At the band alignment in G0W0 (on r²SCAN's bands) level, InTeS(0 0 1) surface (P21/c) shows an E_vac − E_VBM at the G0W0 level of 5.90 eV and a G0W0 electron affinity of the most stable surface of 4.62 eV.

According to r²SCAN+rVV10, Ho3AlC3 (Pmma) has an enthalpy of formation of -0.56 eV atom⁻¹.